Simulation summary

crystal	symmetry	method	result
NaOCN	R3m	r²SCAN+SOC	valence spin splitting 0.00 meV; conduction spin splitting 0.00 meV
Mg₂TeS₄	Fdd2	r²SCAN	gap slope with pressure 24.9 meV/GPa; theoretical gap slope with log volume -1.08 eV; hydrostatic bulk modulus 43.5 GPa